Calculated properties

clean m-ZrO2(-111), surface Zr atom (bonded to 6 O, and to N of the adsorbate; 1.2 Å below the adsorbate-free surface's top heavy atom) beside reacted Ta(NtBu)(NEt2)3 (split into C12H29N3Ta (on O and Zr) and C4H10N (on Zr)), adsorbate coverage of 0.56 per nm²
functional: r2SCAN ΔSCF on r2SCAN+rVV10 geometries
remark: its lab check passed, but had no case like this; its calibration, in a metal, may not carry over; other products may be lower; less sure for a transition metal in a compound
Zr 3d5/2 BE (vs. E_vac of the adsorbate-free surface, one-point calibration to experiment): 186.22 eV

hydroxylated MgO(111), with 13.1 bridging OH per nm², Zr atom (bonded to 4 Cl, and to 3 O of the surface) of intact adsorbed ZrCl4, coverage 1.09 per nm²
functional: r2SCAN ΔSCF on r2SCAN+rVV10 geometries
remark: its lab check passed, but had no case like this; its calibration, in a metal, may not carry over; less sure for a transition metal in a compound
Zr 3d5/2 BE (vs. E_vac of the adsorbate-free surface, one-point calibration to experiment): 185.01 eV

amorphous Al2O3 surface at a coverage of 7.2 OH per nm², Zr atom (in C11H24N3Zr; bonded to 3 N and 5 C, and to O of the surface) of reacted ZrCp(NMe2)3 (turned into C11H24N3Zr (with H from the slab, on O)), adsorbate coverage of 0.45 per nm²
functional: r2SCAN ΔSCF on r2SCAN+rVV10 geometries
remark: its lab check passed, but had no case like this; one small patch, and a learned potential made the glass; the surface is metastable, as it has a lower form; its calibration, in a metal, may not carry over; other products may be lower; less sure for a transition metal in a compound
Zr 3d5/2 BE (vs. E_vac of the adsorbate-free surface, one-point calibration to experiment): 186.32 eV

amorphous SiO2 surface at a coverage of 4.1 OH per nm², Zr atom (in C5H5Zr; bonded to 5 C, and to 3 O of the surface) of the adsorbed product of the step O-H* + (O)2Zr(C5H5)(NMe2)* → (O)3Zr(C5H5)* + HNMe2 (earlier: ZrCp(NMe2)3 binds at O-H and loses NMe2 as HNMe2, then the grafted group loses NMe2 as HNMe2 to another O-H), adsorbate coverage of 0.69 per nm²
functional: HSE06 ΔSCF on r2SCAN+rVV10 geometries
remark: its lab check passed, but had no case like this; one small patch, and a learned potential made the glass; the surface is metastable, as it has a lower form; its calibration, in a metal, may not carry over; the product may have lower forms; less sure for a transition metal in a compound
Zr 3d5/2 BE (vs. E_vac of the adsorbate-free surface, one-point calibration to experiment): 187.87 eV